Calculated properties

With PBE0-D3(BJ)//ωB97X-D3(BJ), we obtain for the gas-phase ligand exchange Cu(iPr-amd) + SiH2Cl2 → CuH + SiHCl2N(C(CH3)(NCH(CH3)2))(CH(CH3)2) (iPr-amd: N,N'-diisopropylacetamidinate) (remark: not checked against measurements) an activation enthalpy at 298 K relative to the separated reactants on the singlet surface of -17.9 kJ/mol.

Calculations on the gas-phase protolysis MoBr4 + HN(CH3)2 → Mo(N(CH3)2)Br3 + HBr with PW6B95-D3(BJ)//ωB97X-D3(BJ) (remark: the same calculation in ωB97M-V missed its lab check on activation energies) yield a TS enthalpy relative to isolated reactants (triplet surface, T = 298 K) of 36.1 kJ/mol.

Calculations on the gas-phase silylation Pt(MeCp)(CH3)3 + Si2Cl6 → Pt(SiCl3)(MeCp)(CH3)2 + SiCl3CH3 with ωB97M-V//ωB97X-D3(BJ) (remark: not checked against measurements; part of the path wasn't followed, so the barrier may be higher; a far lower saddle may exist) yield an activation enthalpy at 298 K relative to the separated reactants on the singlet surface of 190.7 kJ/mol.

With ωB97M-V//ωB97X-D3(BJ), we obtain for the oxidative addition reaction Ru(CH$_2$CHCHCH$_2$)(CO)$_2$ + H$_2$O → RuH(CH$_2$CHCHCH$_2$)(OH)(CO)$_2$ in the gas phase (remark: this method missed its lab check on activation energies; part of the path wasn't followed, so the barrier may be higher) an activation enthalpy at 298 K relative to the separated reactants on the singlet surface of 94.6 kJ/mol.

Calculations on the gas-phase oxidative addition Pt(CH2CHCH2)2 + H2O → PtH(CH2CHCH2)2(OH) with CCSD(T)//ωB97X-D3(BJ) (remark: the same calculation in ωB97M-V missed its lab check on activation energies; part of the path wasn't followed, so the barrier may be higher; its basis overbinds saddles with such heavy atoms, so the barrier is probably too low) yield an activation enthalpy at 298 K relative to the separated reactants on the singlet surface of 193.7 kJ/mol.

With ωB97M-V//ωB97X-D3(BJ), we obtain for the gas-phase oxidative addition Ru(C2H5)Cp(CO) + HBr → RuH(C2H5)CpBr(CO) (remark: this method missed its lab check on activation energies) an activation enthalpy at 298 K relative to the separated reactants on the singlet surface of 23.6 kJ/mol.

Calculations on the gas-phase reaction Sb(N(CH$_3$)$_2$)3 + N$_2$H$_4$ → Sb(N(CH$_3$)$_2$)2(NH$_2$NH) + HN(CH$_3$)$_2$ with r²SCAN-D4//ωB97X-D3(BJ) (remark: the same calculation in ωB97M-V missed its lab check on activation energies; part of the path wasn't followed, so the barrier may be higher) yield an activation enthalpy at 298 K relative to the separated reactants on the singlet surface of 43.5 kJ/mol.

Calculations on the gas-phase reaction SiCl$_4$ + CH$_3$CH$_2$OH → SiCl$_3$OCH$_2$CH$_3$ + HCl with PBE0-D3(BJ)//ωB97X-D3(BJ) (remark: the same calculation in ωB97M-V missed its lab check on activation energies; part of the path wasn't followed, so the barrier may be higher) yield an activation enthalpy at 298 K relative to the separated reactants on the singlet surface of 54.3 kJ/mol.

Calculations on the metathesis reaction MoH(O)$_2$Br + SiH$_4$ → MoH$_2$(O)$_2$ + SiH$_3$Br in the gas phase with PBE0-D3(BJ)//ωB97X-D3(BJ) (remark: not checked against measurements; the saddle lies below the separated products) yield an activation enthalpy at 298 K relative to the separated reactants on the singlet surface of 70.2 kJ/mol.

Calculations on the gas-phase abstraction Rh(MeCp)(chd) + CH3 → Rh(cyclo[CH2CHCHCHCHCH])(MeCp) + CH4 (chd: 1,3-cyclohexadiene) with PW6B95-D3(BJ)//ωB97X-D3(BJ) (remark: the same calculation in ωB97M-V missed its lab check on activation energies) yield a H(TS) − H(separated reactants) at 298 K on the doublet (S = 1/2) surface of 19.4 kJ/mol.

With CCSD(T)//ωB97X-D3(BJ), we obtain for the gas-phase insertion SiCl(CH3)3 + GeH2 → CH3GeH2SiCl(CH3)CH3 (remark: the same calculation in ωB97M-V missed its lab check on activation energies; its basis overbinds saddles with such heavy atoms, so the barrier is probably too low) an activation enthalpy at 298 K relative to the separated reactants on the singlet surface of 71.7 kJ/mol.

Calculations on the gas-phase ligand exchange Hf(N(CH3)2)4 + SiH2I2 → Hf(N(CH3)2)3I + SiH2IN(CH3)2 with r²SCAN-D4//ωB97X-D3(BJ) (remark: not checked against measurements) yield an activation enthalpy at 298 K relative to the separated reactants on the singlet surface of -19.0 kJ/mol.

Calculations on the gas-phase reaction SiHCl(CH$_3$)$_2$ + HCl → SiHCl$_2$CH$_3$ + CH$_4$ with PW6B95-D3(BJ)//ωB97X-D3(BJ) (remark: the same calculation in ωB97M-V missed its lab check on activation energies) yield an activation enthalpy at 298 K relative to the separated reactants on the singlet surface of 145.5 kJ/mol.

With CCSD(T)//ωB97X-D3(BJ), we obtain for the gas-phase protolysis SiH2Cl2 + CH3CH2OH → SiHCl2OCH2CH3 + H2 (remark: the same calculation in ωB97M-V missed its lab check on activation energies) an activation enthalpy at 298 K relative to the separated reactants on the singlet surface of 112.0 kJ/mol.

Calculations on the gas-phase protolysis Ru(CH2CHCH2)2(cod) + CH3OH → Ru(CH2CHCH2)(CH3O)(cod) + CH3CHCH2 (cod: 1,5-cyclooctadiene) with r²SCAN-D4//ωB97X-D3(BJ) (remark: the same calculation in ωB97M-V missed its lab check on activation energies) yield an activation enthalpy at 298 K relative to the separated reactants on the singlet surface of 61.5 kJ/mol.

Calculations on the metathesis reaction CoCl$_2$ + SiH$_2$I$_2$ → CoClI + SiH$_2$ClI in the gas phase with PW6B95-D3(BJ)//ωB97X-D3(BJ) (remark: not checked against measurements) yield a ΔH‡ for the quartet channel at T = 298 K referenced to the isolated reactants of -7.3 kJ/mol.

Calculations on the gas-phase oxidative addition RhCp + HF → RhHCpF with ωB97M-V//ωB97X-D3(BJ) (remark: this method missed its lab check on activation energies) yield an activation enthalpy at 298 K relative to the separated reactants on the singlet surface of 30.7 kJ/mol.

With CCSD(T)//ωB97X-D3(BJ), we obtain for the gas-phase reaction WOF$_4$ + H$_2$O$_2$ → WO(OOH)F$_3$ + HF (remark: the same calculation in ωB97M-V missed its lab check on activation energies; its basis overbinds saddles with such heavy atoms, so the barrier is probably too low) an activation enthalpy at 298 K relative to the separated reactants on the singlet surface of 24.3 kJ/mol.

Calculations on the reaction of Ni(tmeda)Cl$_2$ with NH$_2$ in the gas phase to form Ni(CH$_3$N(CH$_3$)CH$_2$CHN(CH$_3$)CH$_3$)Cl$_2$ + NH$_3$ (tmeda: tetramethylethylenediamine) with PW6B95-D3(BJ)//ωB97X-D3(BJ) (remark: the same calculation in ωB97M-V missed its lab check on activation energies; spin-contaminated) yield a H(TS) − H(separated reactants) at 298 K on the doublet (S = 1/2) surface of 74.5 kJ/mol.

Calculations on the gas-phase reaction Zr(CH$_3$O)Cl$_3$ + CH$_3$OH → Zr(CH$_3$O)$_2$Cl$_2$ + HCl with r²SCAN-D4//ωB97X-D3(BJ) (remark: the same calculation in ωB97M-V missed its lab check on activation energies; the saddle lies below the separated products) yield an activation enthalpy at 298 K relative to the separated reactants on the singlet surface of -3.2 kJ/mol.

Calculations on the gas-phase protolysis SiBr4 + PH3 → PH2SiBr3 + HBr with PBE0-D3(BJ)//ωB97X-D3(BJ) (remark: the same calculation in ωB97M-V missed its lab check on activation energies) yield an activation enthalpy at 298 K relative to the separated reactants on the singlet surface of 122.8 kJ/mol.

With r²SCAN-D4//ωB97X-D3(BJ), we obtain for the gas-phase reaction Ti(CH$_3$)Cl$_3$ + H$_2$O$_2$ → Ti(CH$_3$)(OOH)Cl$_2$ + HCl (remark: the same calculation in ωB97M-V missed its lab check on activation energies) an activation enthalpy at 298 K relative to the separated reactants on the singlet surface of 3.5 kJ/mol.

With PW6B95-D3(BJ)//ωB97X-D3(BJ), we obtain for the gas-phase reaction of MoF$_5$ with HN(CH$_3$)$_2$ to form Mo(N(CH$_3$)$_2$)F$_4$ by proton transfer and HF elimination (remark: the same calculation in ωB97M-V missed its lab check on activation energies) a H(TS) − H(separated reactants) at 298 K on the doublet (S = 1/2) surface of -13.6 kJ/mol.

With PW6B95-D3(BJ)//ωB97X-D3(BJ), we obtain for the vapor-phase conversion of SiH$_2$(CH$_3$)(N(CH$_3$)$_2$) to SiH(CH$_3$)$_2$(N(CH$_3$)$_2$) through ligand exchange with Al(CH$_3$)$_3$ (coproduct AlH(CH$_3$)$_2$) (remark: not checked against measurements) an activation enthalpy at 298 K relative to the separated reactants on the singlet surface of 40.9 kJ/mol.